First-principles data

Formula & Symmetry & Method & Volume [Å3/atom] \\
\hline
Pb1 Si3 Sn6 & Cm & DFT (PBEsol) & 30.2 \\
Bi2 C1 Ca2 Y2 & P-6m2 & PET-MAD-S 1.6 (machine-learned potential) & 30.2 \\